First-principles data

Crystal	Symmetry	System	Method	Remark	Result
CsC2	No. 194	ISPIN = 1	r²SCAN+rVV10	-	volume 28 Å³/atom
Ba5Nb2O10	No. 20	O(i)	r²SCAN	-	binding energy of one added O atom 0.87 eV; volume that one added O atom takes up 2.8 Å³; change of the cell's net moment with one O atom added 0.00 μB
4H polytype of SiC containing 10^17.5 Al atoms/cm³ and 10^17.2 Sn atoms/cm³ as dopants after growth at 1700 °C in a 10^−1 bar hydrogen ambient with anion share 0.5	-	-	r²SCAN	hydrogen from H2 or its compound with the anion, whichever gives it the lower chemical potential	log10 of the holes per cm³ 17.09; log10 of the compensating charge per cm³ 12.39; log10 of the solubility per cm³ 20.10; supersaturation 0.614 eV
Zr2HgBiN	No. 164	-	r²SCAN	-	energy of formation -0.9 eV/atom
β-SrBr2	Fm-3m	-	r²SCAN+U, at the ground state's structure	-	estimated depth of Eu²⁺'s 5d level below the conduction band 1.14 eV
(1 1 1)-oriented Co2Al9 surface	No. 14	-	RPBE	-	adsorption energy of Cl by RPBE -1.64 eV; adsorption energy of OH by RPBE -1.43 eV; adsorption energy of Cl less that of OH by RPBE -0.21 eV
SiO2: α-quartz with 1 C, 2 O and 1 H added, and 1 Si removed, in charge state +1, structure bed52e	-	-	r²SCAN	-	energy from the start -1.50 eV
RbTlMg2F6	No. 225	-	QSGW	-	calculated band gap 10.2 eV
TiC/AlN/GaN stack at +0% strain with a 10-ML-thick barrier and In in monolayer 2 of the channel	-	-	PBE	planes in order from the GaN	sheet density 7.57 10¹²/cm²; mean barrier height 2.21 eV; least buckling of a nitride plane 0.58 Å; depth of the electron gas 3.94 Å; subband splitting 0.783 eV
SrCaPt	No. 216	-	r²SCAN+rVV10	-	density 5.95 g/cm³; energy above competing phases 47 meV/atom; cohesive energy 4.12 eV/atom; states at Fermi level 0.16 per eV per atom
C-terminated 3C-SiC(111) surface functionalized with ⅔ NC and ⅓ P	-	-	PBEsol	counted from the hydrogen-terminated face	added surface stress -5.07 N/m
MoS2 doped to 10^19.78 cm⁻³ with niobium and grown at 400 °C with the anion chemical potential a fraction 0 of the way from the anion-poor to the anion-rich limit	-	-	r²SCAN	-	log10 of the holes per cm³ 19.78; supersaturation 0.244 eV